According to r2SCAN, AlBAs$_2$ (No. 115) (remark: doubtful: the cell and its end members may not have kept one structure) has an energy of mixing ΔE$_{mix}$ (reference states: BAs and AlAs, both in space group F-43m) of 233.5 meV/atom.